We ran transition-state theory on r2SCAN+rVV10 on the reaction O-H* + MoO2(acac)2 → O-MoO2(acac)* + Hacac (MoO2(acac)2 = bis(acetylacetonato)dioxomolybdenum) on hydroxylated m-ZrO<sub>2</sub>(-111), bridging OH coverage 4.5 nm⁻² (supercell area 1.33 nm², p<sub>gas</sub> = 10 Pa) (remark: not checked against measurements; with estimated vibrations) and found that its activation energy from the local Arrhenius slope for gaseous product desorption at 250 °C is 0.85 eV, its log10 of the attempt frequency for desorption of the volatile product in s⁻¹ at 250 °C is 17.1 and its log10 k in s⁻¹ for the product desorption step at 250 °C is 8.9.
We ran transition-state theory on r2SCAN+rVV10 on the reaction O-H* + Ru(EtCp)2 → O-Ru(EtCp)* + EtCpH (Ru(EtCp)2 = bis(ethylcyclopentadienyl)ruthenium) at a full inhibitor layer of (dimethylamino)dimethyl(3,3,3-trifluoropropyl)silane (bound by SiMe2(C2H4CF3)(NMe2) + H* → SiC5H10F3* + C2H7N; 2.1 per nm²) on amorphous SiO<sub>2</sub> surface bearing 4.1 OH groups per nm² (supercell area 1.45 nm², p<sub>gas</sub> = 10 Pa) (remark: not checked against measurements; one patch of a glass that a learned potential made; the separated products may be too high; the slab has a lower form; with estimated vibrations) and found that its activation energy from the local Arrhenius slope for gaseous product desorption at 250 °C is 0.95 eV, its log10 of the attempt frequency for desorption of the volatile product in s⁻¹ at 250 °C is 20.5 and its log10 k in s⁻¹ for the product desorption step at 250 °C is 11.4.